Simulation summary

tetragonal ZnPtNiTi (I-4m2), Ni(2p) photoemission peak, reference: NiAl, in space group 221
functional: r2SCAN
binding energy from the Fermi level: 852.69 eV
binding energy shift: -0.11 eV
initial state part of the shift: 0.19 eV
screening part of the shift: -0.31 eV